First-principles data

| crystal | space group | functional | remark | result |
|---|---|---|---|---|
| Sn3Ge2Si9 | R3m | DFT-r2SCAN | doubtful: it includes the strain energy of another functional's geometry | formation energy 0.1 eV per atom |
| zinc-blende BiGa | F-43m, no. 216 | DFT-PBE | - | density of states N(E) averaged over approximately E_F ± 0.2 eV 0.112 states/eV per atom |